DFT results

compound; symmetry; method; zz component of the Y electric-field-gradient tensor in its principal axis system [×10²¹ V/m²]; asymmetry parameter of the electric field gradient at Y; zz component of the Sc electric-field-gradient tensor in its principal axis system [×10²¹ V/m²]; asymmetry parameter of the electric field gradient at Sc; magnitude of e²qQ/h at the Sc site [MHz]; position of the highest-frequency peak in the scandium NQR spectrum [MHz]
YScCr2B8; Pmc21, #26; r2SCAN; -3.22; 0.52; -1.54; 0.42; 8.20; 1.73